Calculated properties

Q: What does HSE06 give for the (10-10) surface of TiV2 [P63/mmc] (4.3 Å film)?
A: The density of states within about 0.2 eV of the Fermi energy is 0.709 states/eV per atom.

Q: What does r²SCAN give for a vanadium atom occupying a Zr lattice site (next to 4 Hf, 4 Zn and 4 Zr) in HfZr4Zn3 [P4/mmm, No. 123] (1 in 16)?
A: The density of states within about 0.4 eV of the Fermi energy is 0.753 states/eV per atom and the spin polarization around the Fermi energy is -0.68 %.

Q: What does r2SCAN+rVV10 give for the neutral H vacancy in Cs4HF3 [Pm-3m, No. 221] (32-atom cell)?
A: The net spin magnetic moment per cell is 1 Bohr magnetons and the largest on-site spin moment is 0.026 Bohr magnetons.

Task: estimate the r²SCAN result for the (11-20) surface of Sr2AsI [R-3m] (18.2 Å film).
Answer: EA 2.0 eV

Task: estimate the GGA-PBEsol result for a sheet of ScSb5Se6Te3 (remark: doubtful).
Answer: EA 3.9 eV

Q: What does PET-OMat-S (machine-learned potential) give for a Ga atom occupying a Pt lattice site in fluorite-type platinum dialuminide [Fm-3m, No. 225] (1 in 16)?
A: The substitution energy is 2.2 eV.

Task: estimate the r²SCAN result for an As atom occupying a C lattice site in CsAgC2 [P4_2/mmc, No. 131] (1 in 16).
Answer: net spin magnetic moment per cell 1 Bohr magnetons and largest on-site spin moment 0.318 Bohr magnetons

Task: estimate the SCAN result for Zr4Zn6Al3Sn3 [Fmmm, No. 69].
Answer: density of states within about 0.4 eV of the Fermi energy 0.282 states/eV per atom

Task: estimate the LAK result for a neutral Y-on-Ga antisite in CaYPd4Ga2 [P-6m2] (32-atom cell, from the pure elements) (remark: doubtful: it includes the strain energy of another functional's geometry).
Answer: formation energy 1.1 eV

Task: estimate the rVV10 result for a Sb atom occupying an As lattice site in AsP [P2_1/m, No. 11] (1 in 16).
Answer: density of states within about 0.4 eV of the Fermi energy 0.185 states/eV per atom

Task: estimate the Stillinger-Weber (force field) result for CdHg3SeS3 [R3m, No. 160].
Answer: K0 63 GPa

Task: estimate the PBEsol+DMFT result for TaNb4Fe [C2/m].
Answer: calculated bandgap energy 0.0 eV

Task: estimate the GGA-PBEsol result for SmTiGe [I4/mmm].
Answer: density of states within about 0.2 eV of the Fermi energy 3.571 states/eV per atom, spin polarization around the Fermi energy 78.91 % and largest on-site spin moment 5.649 Bohr magnetons

Q: What does HSE06 give for CsBeCl3 [C2/m, No. 12]?
A: The enthalpy of formation is -1.8 eV/atom.

Q: What does AM05 give for Sc3RhNi2SiGe2 [Amm2, No. 38] (remark: doubtful: it includes the strain energy of another functional's geometry)?
A: The enthalpy of formation is -0.9 eV/atom.

Task: estimate the HSE06 result for a (101) surface slab of Fe4CoSi (about 11 Å thick (on the ordered crystal's own axes), with Ni for the outermost Fe).
Answer: net magnetization 1.8 μB per atom

Task: estimate the SevenNet-0 (machine-learned potential) result for ZrTaAlC [Imm2].
Answer: transverse wave speed cT in a polycrystalline solid 2.493 km/s and elastic-constant Debye temperature TD 329.9 K

Q: What does HISS give for the neutral Al vacancy (next to 4 Ag and 8 Al) in TiAgAl2 [P4mm, No. 99] (32-atom cell)?
A: The density of states within about 0.4 eV of the Fermi energy is 0.414 states/eV per atom.

Task: estimate the r2SCAN+SOC result for the (110) facet of Nb4N5 [I4/m, No. 87] (9.7 Å film).
Answer: density of states within about 0.2 eV of the Fermi energy 0.205 states/eV per atom

Q: What does BLYP give for TaTi2O6 [P4_2/mnm, No. 136]?
A: The net magnetization is 0.1 μB per atom.

Task: estimate the GGA-PBEsol result for Na2ThP2 [P-3m1, No. 164].
Answer: enthalpy of formation -0.8 eV/atom

Q: What does WC give for Ba3Fe2O8 [R-3m, No. 166] (remark: doubtful: it includes the strain energy of another functional's geometry)?
A: The enthalpy of formation is -2.2 eV/atom.

Q: What does r2SCAN+SOC give for Mg3ZrPt2 [Pmc2_1, No. 26]?
A: The density of states within about 0.4 eV of the Fermi energy is 0.475 states/eV per atom.

Q: What does optB88-vdW give for the (11-20) surface of AuSnAs [P3m1] (9.8 Å film)?
A: The density of states within about 0.2 eV of the Fermi energy is 0.565 states/eV per atom.

Q: What does WC give for the (001) facet of TaW3Mo8 [Immm, No. 71] (9.4 Å film)?
A: The electron work function is 3.6 eV.

Task: estimate the HSE06 result for MoSi7C8 [P3m1] (remark: doubtful: it includes the strain energy of another functional's geometry).
Answer: enthalpy of formation -0.1 eV/atom

Task: estimate the r²SCAN result for the (010) surface of Ta3W2Mo2 [P-1] (6.0 Å film).
Answer: mean distance to the closest neighbouring atom 2.651 Å, slab thickness between the outermost nuclei 4.748 Å and shortest interatomic distance d_min 2.600 Å

Task: estimate the r²SCAN result for a Sn atom occupying a Ni lattice site (site 1 of 2) in BaNi4O8 [R-3m, No. 166] (1 in 8) (remark: doubtful: it includes the strain energy of another functional's geometry).
Answer: substitution energy -2.0 eV

Task: estimate the BLYP result for the (001) facet of TiPd8 [I4/mmm, No. 139] (3.9 Å film) (remark: doubtful).
Answer: density of states within about 0.2 eV of the Fermi energy 1.052 states/eV per atom

Task: estimate the r²SCAN result for TiTaPt2Cu4 [Pmm2, No. 25].
Answer: length of lattice vector a 3.735 Å, b 3.868 Å, c-axis lattice parameter 7.637 Å, calculated density 13.14 g/cm3, mean distance to the closest neighbouring atom 2.623 Å and average nearest-neighbor distance around Cu (CN = 12) 2.682 Å

Task: estimate the HSE06 result for CoAg3Cu2 [C2/m, No. 12] (remark: doubtful: it includes the strain energy of another functional's geometry).
Answer: enthalpy of formation 0.1 eV/atom

Q: What does HSE06 give for In2GaP2Sb [Imm2, No. 44]?
A: The length of lattice vector a is 4.232 Å, the b is 12.57 Å, the c-axis lattice parameter is 5.993 Å, the calculated density is 5.032 g/cm3, the mean distance to the closest neighbouring atom is 2.481 Å and the shortest interatomic distance d_min is 2.378 Å.